According to DFT-PBEsol, La2Fe17 (space group R-3m, #166) (biaxially strained by -1% in the (0001) plane) has a near-Fermi-level density of states (DOS, window half-width ≈ 0.4 eV) of 1.424 states/eV per atom, a spin polarization ratio near the Fermi energy of -4.06 %, a largest local magnetic moment (spin contribution) of 2.407 μ_B, an E_strain of 1.637 meV atom⁻¹ and an avg. in-plane stress (+ = tension) of -1.968 GPa.

According to DFT-r2SCAN, PdCdIn4 (space group P4/mmm, #123) (remark: without LO-TO splitting) has a highest Γ-point phonon frequency of 159 1/cm.

At the DFT-r2SCAN level, IrNi3Ge2Si2 (space group Pm, #6) (ε_[001] = +2.4%, uniaxial) shows a near-Fermi-level density of states (DOS, window half-width ≈ 0.2 eV) of 0.275 states/eV per atom, an E_strain of 3.957 meV atom⁻¹ and a uniaxial stress (tension positive) of 4.001 GPa.

At the SevenNet-0 (machine-learned potential) level, NiAs-type CrS (space group P6_3/mmc, #194) (cell parameters taken from TiS) shows a C44 of 11.60 GPa, a ν_VRH of -0.167, a longitudinal sound velocity v_l (polycrystalline) of 2.450 km/s, a polycrystalline transverse sound velocity of 1.852 km/s and a Debye characteristic temperature from elastic data of 240.2 K.

According to DFT (LDA), CoNi3SiGe (space group P3m1, #156) (external pressure of 3 GPa) has a near-Fermi-level density of states (DOS, window half-width ≈ 0.2 eV) of 0.543 states/eV per atom.

According to SevenNet-0 (machine-learned potential), PbCuF4 (space group C2/m, #12) (remark: without LO-TO splitting) has a highest Γ-point phonon frequency of 406 1/cm.

At the DFT-r2SCAN level, Sr2PtAuGa12 (space group I4/mmm, #139) (biaxially strained by +1% in the (100) plane) shows a near-Fermi-level density of states (DOS, window half-width ≈ 0.4 eV) of 0.267 states/eV per atom, an E_strain of 1.437 meV atom⁻¹ and an avg. in-plane stress (+ = tension) of 1.131 GPa.

At the DFT-PBEsol level, FePtNi2Si5 (space group Imm2, #44) (remark: doubtful) shows a largest local magnetic moment (spin contribution) of 0.231 μ_B.